At the ωB97X-D3(BJ) level, the gas-phase ligand exchange Ru(C2H5)Cp(CO)2 + SiH2Cl2 → RuHCp(CO)2 + SiHCl2CH2CH3 shows a reaction entropy change ΔS at 298 K and a pressure of 1 bar of 7.6 J/(mol K) and a ZPE contribution to the enthalpy of reaction of -0.4 kJ/mol.
At the ωB97X-D3(BJ) level, the gas-phase reaction Ni(CH2CHCH2)2 + HCOOH → Ni(CH2CHCH2)(HCOO) + CH3CHCH2 shows a reaction entropy change ΔS at 298 K and a pressure of 1 bar of 18.8 J/(mol K) and a ZPE contribution to the enthalpy of reaction of -1.1 kJ/mol.
According to ωB97X-D3(BJ), the gas-phase reaction NbF5 + H2O2 → Nb(OOH)F4 + HF has a reaction entropy change ΔS at 298 K and a pressure of 1 bar of -20.6 J/(mol K) and a ZPE contribution to the enthalpy of reaction of -2.7 kJ/mol.
According to ωB97X-D3(BJ), the formation of MoCl3 and CH3Cl from MoCl4 and CH3 via gas-phase abstraction has a reaction entropy change ΔS at 298 K and a pressure of 1 bar of 11.6 J/(mol K) and a ZPE contribution to the enthalpy of reaction of 17.9 kJ/mol.
According to ωB97X-D3(BJ), the gas-phase reaction HfCpCl3 + cyclo[NHSiH2NHSiH2] → Hf(NHSiH2NHSiH2Cl)CpCl2 (second reactant: a molecular model of a silazane ring of two Si; surface modeled: silicon nitride) (remark: the new group bends back onto the metal, which a surface may not allow; a structure keeps a stray imaginary mode) has a reaction entropy change ΔS at 298 K and a pressure of 1 bar of -188.3 J/(mol K) and a ZPE contribution to the enthalpy of reaction of 9.8 kJ/mol.
According to ωB97X-D3(BJ), the gas-phase reaction MoOF4 + SiH(OSiH3)3 → Mo(Si(OSiH3)3)(OH)F4 (second reactant: a molecular model of a hydride; surface modeled: silica) (remark: a species has a lower, rearranged form) has a reaction entropy change ΔS at 298 K and a pressure of 1 bar of -174.5 J/(mol K) and a ZPE contribution to the enthalpy of reaction of 9.1 kJ/mol.
According to ωB97X-D3(BJ), the gas-phase oxidative addition RhCp(CO) + H2O → RhHCp(OH)(CO) has a reaction entropy change ΔS at 298 K and a pressure of 1 bar of -151.6 J/(mol K) and a ZPE contribution to the enthalpy of reaction of 6.5 kJ/mol.
According to ωB97X-D3(BJ), the gas-phase ligand exchange Ti(N(CH3)2)4 + Al(CH3)3 → Ti(N(CH3)2)3(CH3) + Al(N(CH3)2)(CH3)2 has a reaction entropy change ΔS at 298 K and a pressure of 1 bar of -5.8 J/(mol K) and a ZPE contribution to the enthalpy of reaction of 4.1 kJ/mol.
According to ωB97X-D3(BJ), the gas-phase reaction NH3 + cyclo[OSiH2OSiH2] → NH2SiH2OSiH2OH (second reactant: a molecular model of a siloxane ring of two Si; surface modeled: silica) has a reaction entropy change ΔS at 298 K and a pressure of 1 bar of -107.3 J/(mol K) and a ZPE contribution to the enthalpy of reaction of 6.2 kJ/mol.
At the ωB97X-D3(BJ) level, the insertion channel of the gas-phase SiCl2 + SiCl(CH3)3 reaction leading to CH3Si(CH3)2SiCl3 shows a reaction entropy change ΔS at 298 K and a pressure of 1 bar of -170.8 J/(mol K) and a ZPE contribution to the enthalpy of reaction of 5.6 kJ/mol.
At the ωB97X-D3(BJ) level, the insertion channel of the gas-phase SiF2 + MoCl4 reaction leading to Mo(SiClF2)Cl3 shows a reaction entropy change ΔS at 298 K and a pressure of 1 bar of -157.1 J/(mol K) and a ZPE contribution to the enthalpy of reaction of 7.9 kJ/mol.
At the ωB97X-D3(BJ) level, the gas-phase reaction WCl5 + Si(OCH3)(OSiH3)3 → W(CH3O)Cl4 + SiCl(OSiH3)3 (second reactant: a molecular model of a methoxy group; surface modeled: silica) shows a reaction entropy change ΔS at 298 K and a pressure of 1 bar of 18.6 J/(mol K) and a ZPE contribution to the enthalpy of reaction of -0.8 kJ/mol.
According to ωB97X-D3(BJ), the gas-phase reaction HF + Si(OH)(OSiH3)3 → H2O + SiF(OSiH3)3 (second reactant: a molecular model of a lone silanol; surface modeled: silica) has a reaction entropy change ΔS at 298 K and a pressure of 1 bar of -8.9 J/(mol K) and a ZPE contribution to the enthalpy of reaction of 2.5 kJ/mol.
According to ωB97X-D3(BJ), the vapor-phase conversion of MoCl4 and AlH(CH3)2 into MoHCl3 and Al(CH3)2Cl by exchange of ligands has a reaction entropy change ΔS at 298 K and a pressure of 1 bar of 12.8 J/(mol K) and a ZPE contribution to the enthalpy of reaction of 2.5 kJ/mol.
According to ωB97X-D3(BJ), the vapor-phase conversion of HfI4 and Al(CH3)3 into Hf(CH3)I3 and Al(CH3)2I by exchange of ligands has a reaction entropy change ΔS at 298 K and a pressure of 1 bar of 28.4 J/(mol K) and a ZPE contribution to the enthalpy of reaction of -0.6 kJ/mol.
According to ωB97X-D3(BJ), the gas-phase conversion of Ru(dmbd)(CO)2 into RuH(dmbd)Cl(CO)2 through oxidative addition of HCl (dmbd: 2,3-dimethylbutadiene) (remark: a species has a lower, rearranged form; the path may end in a higher isomer of the product) has a reaction entropy change ΔS at 298 K and a pressure of 1 bar of -156.2 J/(mol K) and a ZPE contribution to the enthalpy of reaction of 10.1 kJ/mol.
At the ωB97X-D3(BJ) level, the gas-phase reaction Hf(CH3)2Cp2 + Si(O)(OSiH3)3 → Hf(CH2)(CH3)Cp2 + Si(OH)(OSiH3)3 (second reactant: a molecular model of a non-bridging oxygen, which is an Si-O radical; surface modeled: silica) shows a reaction entropy change ΔS at 298 K and a pressure of 1 bar of -0.3 J/(mol K) and a ZPE contribution to the enthalpy of reaction of -1.9 kJ/mol.
At the ωB97X-D3(BJ) level, the gas-phase reaction Al(CH3CH(CH3)O)(CH3)2 + Si(OH)2(OSiH3)2 → Al(OSi(OH)(OSiH3)2)(CH3)2 + CH3CH(CH3)OH (second reactant: a molecular model of a geminal silanol; surface modeled: silica) (remark: the pair has a much lower bound form, so the molecule may stay on the site instead; the new group bends back onto the metal, which a surface may not allow) shows a reaction entropy change ΔS at 298 K and a pressure of 1 bar of -40.9 J/(mol K) and a ZPE contribution to the enthalpy of reaction of 4.7 kJ/mol.
At the ωB97X-D3(BJ) level, the gas-phase abstraction Ru(CH2CHCHCH2)(PhEt) + CH3 → Ru(cyclo[C(CHCH3)CHCHCHCHCH])(CH2CHCHCH2) + CH4 (PhEt: ethylbenzene) shows a reaction entropy change ΔS at 298 K and a pressure of 1 bar of -3.0 J/(mol K) and a ZPE contribution to the enthalpy of reaction of 2.7 kJ/mol.
According to ωB97X-D3(BJ), the vapor-phase conversion of Hf(CH3O)4 and Si2H6 into HfH(CH3O)3 and CH3OSiH2SiH3 by exchange of ligands has a reaction entropy change ΔS at 298 K and a pressure of 1 bar of 19.0 J/(mol K) and a ZPE contribution to the enthalpy of reaction of 1.4 kJ/mol.
At the ωB97X-D3(BJ) level, the gas-phase reaction CH3C(O)OH + SiF(OSiH3)3 → HF + Si(OSiH3)3(OC(O)(CH3)) (second reactant: a molecular model of a fluoride; surface modeled: silica) shows a reaction entropy change ΔS at 298 K and a pressure of 1 bar of -40.0 J/(mol K) and a ZPE contribution to the enthalpy of reaction of -6.3 kJ/mol.
At the ωB97X-D3(BJ) level, the gas-phase reaction HfCp2Cl2 + B(OH)(OSiH3)2 → Hf(OB(OSiH3)2)Cp2Cl + HCl (second reactant: a molecular model of boron's hydroxyl; surface modeled: silica) shows a reaction entropy change ΔS at 298 K and a pressure of 1 bar of -33.5 J/(mol K) and a ZPE contribution to the enthalpy of reaction of -13.1 kJ/mol.
According to ωB97X-D3(BJ), the gas-phase ligand exchange InCp + AlH3 → InH + AlH2Cp has a reaction entropy change ΔS at 298 K and a pressure of 1 bar of 15.5 J/(mol K) and a ZPE contribution to the enthalpy of reaction of -1.4 kJ/mol.
According to ωB97X-D3(BJ), the gas-phase abstraction Ni(EtCp)2 + OH → Ni(cyclo[C(CHCH3)CHCHCHCH])(EtCp) + H2O has a reaction entropy change ΔS at 298 K and a pressure of 1 bar of -2.8 J/(mol K) and a ZPE contribution to the enthalpy of reaction of 2.5 kJ/mol.